DFT results

Calculations on the band of the wag of NH2 bonded to Hf (mixed with the torsion of NH2 bonded to Hf; one mode per cell) at the reacting site after the step N-HfCl2(NH2)* + NH3 → N-HfCl(NH2)2* + HCl (earlier: HfCl4 binds at N-H and loses Cl as HCl, then NH3 replaces the grafted group's Cl with NH2, releasing HCl) on β-Si3N4(0001) with 6.0 NH2 and 6.0 NH per nm² (1.5 nm² cell) with DFT (PBEsol) (remark: such values missed their lab check in r2SCAN+rVV10; the product may have lower forms; less sure, as it couples to atoms that were held) yield a harmonic wavenumber of 467 cm-1.
With r2SCAN meta-GGA, we obtain for an O atom (bonded to 4 Zn; 4.00 Å from the defect) at interstitial H (charge -1; as a hydroxyl; nearest metals In at 2.4 Å, Zn at 2.5 Å, Zn at 2.5 Å, In at 2.6 Å and Zn at 3.4 Å) in amorphous indium-zinc oxide (1:2 In:Zn) (remark: not checked against measurements; a learned potential made the glass; it may ionize in a larger cell; metals trap two of the electrons, and in HSE06 such forms are almost never as stable as charge +1; without the cell's charged background, about 0.2 eV higher per unit of positive charge; with the core hole its sign may differ) an initial-state contribution to the O 1s binding energy shift from the average over O atoms in the defect-free film of 0.56 eV and an initial-state contribution to the O 1s binding energy shift, referenced to the same atom with no defect present of -0.03 eV.
Calculations on the step CH3OH* → CH3* + OH* on the (111) surface of iridium precovered with 1.9 (Cp) per nm² (cell cross-section 1.61 nm^2) with r²SCAN+rVV10//rev-vdW-DF2 (remark: the same calculation in rev-vdW-DF2 missed its lab check on clean surfaces' barriers; the layer has a lower arrangement that the search missed; it binds differently on the clean surface; the clean surface's cell may differ in width) yield a ΔΔE_TS (covered − clean, each vs. gas phase) of -0.15 eV.
With rev-vdW-DF2, we obtain for an ordered monolayer of the phosphonic acid C12H11O3P (R-PO(OH)2 → RPO3H* + ½ H2, R = biphenyl-4-yl) on bare Au(111) (3.92 molecules per nm², 2 per cell) (remark: not checked against measurements; without the herringbone reconstruction) a monolayer formation energy per molecule from the uncoated substrate and the vapor (negative values favorable) of -1.01 eV, a reaction energy per unit area relative to the uncoated surface and gas-phase molecules (negative = favorable) of -4.0 eV/nm² and a work function Φ of the uncoated substrate of 5.49 eV.
Calculations on an O atom (neighbours Ga at 1.82 Å (which has 3 O), Ga at 1.82 Å (4 O), Zn at 2.17 Å (4 O); 2.9 Å from the defect) at an O vacancy with one H 2.3 Å away (charge 0; as H on metal; the missing O was bonded to 3 Ga; the metals nearest to the vacant site are Ga at 1.8 Å, Ga at 2.0 Å, Ga at 2.2 Å, Ga at 3.1 Å and Zn at 3.4 Å) in amorphous gallium-zinc oxide (5:1 Ga:Zn) with LAK on r²SCAN geometries (remark: not checked against measurements; a learned potential made the glass; this form is never the stable one in HSE06) yield a contact hyperfine parameter for O-17 of -38.9 MHz, a ¹⁷O hyperfine tensor eigenvalue closest to zero of -27.3 MHz, a ¹⁷O hyperfine principal value (intermediate in magnitude) of -27.5 MHz and a ¹⁷O hyperfine principal value (largest in magnitude) of -62.1 MHz.
With r²SCAN+rVV10, we obtain for the etch step *Al + *OH + HI(g) → *Al-I + H2O(g) (HI turning OH into H2O) on a-Al2O3 surface, OH coverage 7.2 nm⁻² (1.11 nm^2 surface supercell) (remark: one patch of a glass that a learned potential made; other bonds change too; the saddle covers only a later part of the step; the surface is metastable, as it has a lower form) a ΔZPE‡ (relative to the start of the reaction path) of 0.00 eV and a zero-point energy correction to the transition-state energy, relative to the separated reactants of 0.19 eV.
With r²SCAN on r²SCAN+rVV10 geometries, we obtain for a C atom (bonded to 2 H, N and C; one of 4 alike) of intact adsorbed Hf(NEtMe)4 on clean NiSi(010) (Pnma setting, b the shortest axis) (coverage = 0.44/nm2) (remark: the thin slab distorts; the surface is metastable, as it has a lower form; the hole is probably overscreened in this small cell; a charge-transfer final state, so the main line may lie higher) a C Bader charge (core-hole state, incl. hole charge) of -0.75 e and an extra electrons in the adsorbate's Bader volumes with the core hole relative to the ground state (overestimate of charge transfer) of 0.54.
Calculations on the Nb_{i} defect in Ni2Si [Pnma, No. 62] with r2SCAN meta-GGA (remark: not checked against measurements; the whole cell distorts, so it may depend on the cell's size; it pushes an atom of Ni off its site) yield a solution energy of Nb relative to bulk Nb of 3.71 eV.